Within RPBE//rev-vdW-DF2, Mo(N(CH$_{3}$)$_{2}$)4(a) → Mo(N(CH$_{3}$)$_{2}$)3(a) + N(CH$_{3}$)$_{2}$(a) on Mo(110) at an Zn precoverage of 14.3 nm⁻² (1.75 nm² of surface per periodic cell) (remark: DFT didn't follow the whole path; it binds differently on the clean surface) is found to have an energy of the transition state less that on the clean surface, both relative to the gas of 3.10 eV.
the reaction Ir(hfac)(CO)2* → Ir(CO)2* + hfac* on Ir(111) precovered with 1.2 hfac per nm² (1.61 nm² cell, hfac: hexafluoroacetylacetonate) was studied in r²SCAN+rVV10//rev-vdW-DF2 (remark: the same calculation in rev-vdW-DF2 missed its lab check on clean surfaces' barriers; the barrier may be too high, as the path starts above the reactants' lowest state; DFT didn't follow the whole path; the clean surface's value is doubtful; it binds differently on the clean surface), where its energy of the transition state less that on the clean surface, both relative to the gas equals 0.31 eV.